Computed values

Task: estimate the PBE result for a thin film exposing the (001) face of LiI (approx. thickness 15 Å, Na instead of the outermost Li).
Answer: electron affinity χ 1.60 eV

Q: What does r²SCAN give for a freestanding sheet of HfSn3Te2S6?
A: The average DOS within approximately ±0.4 eV of the Fermi level is 0.136 states/eV per atom.